Simulation summary

Q: What does r²SCAN+rVV10//rev-vdW-DF2 give for the reaction Al(CH3CH(CH2)CH3)(iPr-amd)* → Al(CH3CH(CH2)CH3)* + iPr-amd* on Al/Cu-terminated η2-CuAl(001) (axes b < c < a) (iPr-amd: N,N'-diisopropylacetamidinate) (remark: this method puts whole depositions too far uphill)?
A: The Δ$_r$E for separately adsorbed species is 0.43 eV.

Task: estimate the RPBE//rev-vdW-DF2 result for the reaction AlH(Me-amd)* → AlH* + Me-amd* on Al/Cu-terminated θ-CuAl2(101) (Me-amd: N,N'-dimethylacetamidinate) (remark: this method puts whole depositions too far uphill).
Answer: Δ$_r$E for separately adsorbed species 0.18 eV

Task: estimate the RPBE//rev-vdW-DF2 result for the reaction HCOOH* → HCOO* + H* on Mo(321) precovered with 1.2 PhEt per nm² (1.67 nm² cell, PhEt: ethylbenzene) (remark: not checked against measurements).
Answer: Δ$_r$E for separately adsorbed species -1.52 eV

Task: estimate the r²SCAN+rVV10//rev-vdW-DF2 result for CCCHCHO* + O* -> CCCHCO* + OH* on Ir (100) (remark: not checked against measurements).
Answer: Δ$_r$E for separately adsorbed species -0.31 eV

Q: What does r²SCAN+rVV10//rev-vdW-DF2 give for H$_2$O* → OH* + H* on Ru(0001) precovered with 9.8 CO/nm² (1.02 nm² cell) (remark: not checked against measurements)?
A: The Δ$_r$E for separately adsorbed species is -0.04 eV.

Task: estimate the RPBE//rev-vdW-DF2 result for H$_2$(ads) → 2 H(ads) on acac-covered Rh(211) (2.2 ligands nm⁻²) (1.78 nm² cell, acac: acetylacetonate) (remark: not checked against measurements; it may split as it lands).
Answer: Δ$_r$E for separately adsorbed species -0.44 eV

Task: estimate the optB88-vdW//rev-vdW-DF2 result for the reaction Al(CH$_3$CH(CH$_2$)CH$_3$)2I* → Al(CH$_3$CH(CH$_2$)CH$_3$)2* + I* on Al-terminated D023-ZrAl$_3$(110) (remark: this method puts whole depositions too far uphill).
Answer: Δ$_r$E for separately adsorbed species -0.36 eV

Q: What does RPBE//r²SCAN+rVV10 give for the reaction CH3* + H* → CH4(g) (recombinative desorption) at the two atoms of one dimer (Ge-CH3 and Ge-H) on Cl/Ge(001)-(2×1), Cl-covered everywhere but the reaction site (2.56 nm² cell) (remark: not checked against measurements)?
A: The energy of reaction to the separated products is 0.38 eV, the pre-desorption reaction energy (to adsorbed products) is 0.50 eV and the desorption energy of the gaseous product is -0.11 eV.

Task: estimate the r²SCAN on r²SCAN+rVV10 geometries result for the reaction Te-O + HF → Te-F + H-O of one molecule with one Te-O bond in amorphous TeO2 (at one 1.89 Å bond picked for a low transition state, with the attacked Te bonded to 4 O, and the leaving O to 2 Te at an angle of 107° to the bond) (remark: the same calculation in r2SCAN+rVV10 missed its lab check on reaction energies; a learned potential made the glass).
Answer: product-state energy with the free molecule plus empty glass as the zero of energy (negative = more stable) -0.35 eV

Task: estimate the rev-vdW-DF2 on r²SCAN+rVV10 geometries result for the reaction Hf-O + NH3 → Hf-NH2 + H-O of one molecule with one Hf-O bond in vitreous Hf$_2$Si$_2$O$_5$N$_2$ (at one 2.24 Å bond picked for a low transition state, with the attacked Hf bonded to 6 O, and the leaving O to 1 Si and 2 Hf at angles of 98° and 142° to the bond) (remark: the same calculation in r2SCAN+rVV10 missed its lab check on reaction energies; a learned potential made the glass; other bonds change too; the search is unsure in glasses with a metal; includes a lasting rearrangement of the glass).
Answer: product-state energy with the free molecule plus empty glass as the zero of energy (negative = more stable) -0.35 eV

Task: estimate the rev-vdW-DF2 on r²SCAN+rVV10 geometries result for the reaction La-O + CH3OH → La-OCH3 + H-O of one molecule with one La-O bond in amorphous La2O3 (mean over 2 typical bonds) (remark: the same calculation in r2SCAN+rVV10 missed its lab check on reaction energies; a learned potential made the glass; the search is unsure in glasses with a metal; many such bonds gave no path; at some sites the attacked bond doesn't fully break; at some sites the search may have missed a lower form).
Answer: product-state energy with the free molecule plus empty glass as the zero of energy (negative = more stable) 0.63 eV

Task: estimate the RPBE//rev-vdW-DF2 result for Hf(NH$_3$)Br(ads) → Hf(NH$_3$)(ads) + Br(ads) on HfN(100) with mixed Hf/N termination (remark: this method puts whole depositions too far uphill).
Answer: Δ$_r$E for separately adsorbed species 0.48 eV

Q: What does HSE06-D3(BJ)//r²SCAN+rVV10 give for the etch step (*Si)SiCl3 + F(g) → *Si• + SiCl3F(g) (F• breaking the last Si-Si back bond; once the site has reacted with 2 Cl2) on Si(100)-(2×1):Cl with one Cl on each dimer atom (1.18 nm² cell) (remark: not checked against measurements; includes the strain of a crowded layer)?
A: The ΔE (separated reactants → separated products) is -6.03 eV, the final-state energy before desorption, relative to the separated reactants is -6.42 eV and the product desorption energy is 0.39 eV.

Q: What does rev-vdW-DF2 give for the reaction SiF2I* → SiF2* + I* on Si/Ti-terminated Ti5Si3(0001) (remark: not checked against measurements; the program warned about an electronic state)?
A: The Δ$_r$E for separately adsorbed species is -1.37 eV.

Q: What does optB88-vdW//rev-vdW-DF2 give for splitting of chemisorbed CH$_3$CHCH$_2$N(CH$_3$)CH$_3$ into adsorbed CH$_3$CHCHN(CH$_3$)CH$_3$ and a hydrogen adatom on Al-terminated Ni$_2$Al$_3$(10-11) (remark: not checked against measurements)?
A: The Δ$_r$E for separately adsorbed species is -0.15 eV.

Task: estimate the rev-vdW-DF2 result for cyclo[CCHCH$_2$CH$_2$CHCHCH$_2$CH](ads) + O(ads) → cyclo[CCH$_2$CH$_2$CHCCHCH$_2$CH](ads) + OH(ads) on Pt(111) (remark: not checked against measurements).
Answer: Δ$_r$E for separately adsorbed species -0.25 eV

Q: What does HSE06-D3(BJ)//r²SCAN+rVV10 give for the ligand transfer O* + COF2 → O-COF* + F*, which hands F to a top Y atom (originally bonded to 5 O) on clean Y$_2$O$_3$(111), bixbyite (D5_3) structure (1.94 nm² cell) (remark: not checked against measurements; a halogen has also taken the site of a surface O; the ligand ends on another atom)?
A: The reaction energy relative to the separated reactants, at the most favorable site found is -4.12 eV.

Task: estimate the RPBE//rev-vdW-DF2 result for the reaction NiCl2* + SiH3* → NiCl* + SiH3Cl* on Ni/Si-terminated NiSi(010) (axes b < a < c) (remark: this method puts whole depositions too far uphill; a pose with a barely broken bond is lower).
Answer: Δ$_r$E for separately adsorbed species -0.04 eV

Task: estimate the rev-vdW-DF2 on r²SCAN+rVV10 geometries result for the reaction Si-O + HBr → Si-Br + H-O of one molecule with one Si-O bond in amorphous SiOCN with 11 at.% H (Si$_{40}$O$_{40}$N$_{18}$C$_{10}$H$_{14}$ model) (at one 1.67 Å bond picked for a low product, with the attacked Si bonded to 3 O and 1 C, and the leaving O to 2 Si at an angle of 153° to the bond) (remark: the same calculation in r2SCAN+rVV10 missed its lab check on reaction energies; the glass is a bond-switching model).
Answer: product-state energy with the free molecule plus empty glass as the zero of energy (negative = more stable) -0.09 eV

Q: What does r²SCAN+rVV10//rev-vdW-DF2 give for the splitting of surface-bound PF$_3$ into surface-bound PF$_2$ and one fluorine adatom on the molybdenum/silicon-terminated (110) face of tetragonal MoSi$_2$ (remark: not checked against measurements)?
A: The Δ$_r$E for separately adsorbed species is 0.36 eV.

Q: What does r²SCAN on r²SCAN+rVV10 geometries give for the reaction P-O + CH3OH → P-OCH3 + H-O of one molecule with one P-O bond in borophosphosilicate glass (BPSG) with 3 B and 2 P atoms per 14 Si atoms (Si$_{28}$B$_6$P$_4$O$_{75}$ cell) (mean over 3 typical bonds) (remark: the same calculation in r2SCAN+rVV10 missed its lab check on reaction energies; the glass is a bond-switching model)?
A: The product-state energy with the free molecule plus empty glass as the zero of energy (negative = more stable) is 0.37 eV.

Q: What does r²SCAN+rVV10 give for the reaction OH* + MeOH → OMe* + H2O (surface group's replacement) on hydroxylated wurtzite ZnO(0001) surface with a bridging OH density of 5.6 nm⁻² (1.08 nm² cell) (remark: not checked against measurements; the polar slab has an unscreened field; the product isn't quite the equation's)?
A: The energy of the separated products relative to the separated reactants is 0.14 eV, the product-complex energy relative to the separated reactants (products adsorbed, not yet desorbed) is -1.24 eV and the desorption energy of the gaseous product is 1.39 eV.

Task: estimate the r²SCAN+rVV10//rev-vdW-DF2 result for CH$_3$NC(CH$_3$)(O)NCH$_3$* dissociation into CH$_3$NC(CH$_3$)O* and CH$_3$N* on Cu(111) (remark: not checked against measurements).
Answer: Δ$_r$E for separately adsorbed species -1.45 eV

Task: estimate the rev-vdW-DF2 result for the reaction Ru(CH$_3$)Cl(CO)$_3$* + H* → RuCl(CO)$_3$* + CH$_4$* on the Al/Ru-terminated RuAl(110) surface (remark: this method puts whole depositions too far uphill).
Answer: Δ$_r$E for separately adsorbed species 0.09 eV

Task: estimate the PBE0-D3(BJ) on r²SCAN+rVV10 geometries result for the reaction Si-Si + HBr → Si-Br + H-Si of one molecule with one Si-Si bond in amorphous H$_{12}$Si$_{108}$ (a-Si:H, 10 at.% H) (lowest found in a search over such bonds) (remark: the same calculation in r2SCAN+rVV10 missed its lab check on reaction energies; a learned potential made the glass; some cells of the glass have a lower form).
Answer: product-state energy with the free molecule plus empty glass as the zero of energy (negative = more stable) -1.94 eV

Q: What does r²SCAN+rVV10 give for the reaction CH3* + H* → CH4(g) (recombinative desorption) at two top atoms that face each other across a trough (Ga-CH3 and N-H) on otherwise clean GaN(10-10) surface (1.32 nm² cell) (remark: not checked against measurements)?
A: The energy of reaction to the separated products is 1.11 eV, the pre-desorption reaction energy (to adsorbed products) is 0.84 eV and the desorption energy of the gaseous product is 0.27 eV.

Task: estimate the RPBE//rev-vdW-DF2 result for the dissociation of adsorbed cyclo[C(CH$_3$)(SiI)CHCHCHCH] into adsorbed cyclo[C(CH$_3$)(Si)CHCHCHCH] and adsorbed I on the Si-terminated (210) surface of HfSi (cell axes ordered b < c < a) (remark: not checked against measurements).
Answer: Δ$_r$E for separately adsorbed species 0.09 eV